{"formula": "Ru monomer on Cu(111) with a quarter of the first-layer atoms replaced by Sb", "xc": "transition-state theory on RPBE with r2SCAN+rVV10's prefactor", "remark": "not checked against measurements; the adatom is metastable, as it's lower once it enters or rearranges the surface; the added element's arrangement is assumed; the prefactor is assumed, and may be tenfold off", "rate per path of exchange with a surface atom (25 °C) [s⁻¹]": 70, "rate per path of exchange with a surface atom (100 °C) [s⁻¹]": 9200, "rate per path of exchange with a surface atom (250 °C) [s⁻¹]": 2.4e+06, "rate per path of exchange with a surface atom (400 °C) [s⁻¹]": 5.2e+07}